First-principles data

tetragonal CsAuBr3 perovskite (I4/mmm) / SCAN / atomic volume 34.5 Å3/atom
AsSeI (P2₁/c, no. 14), r2SCAN+rVV10 optimized structure / r²SCANh / calculated minimum direct band gap 2.16 eV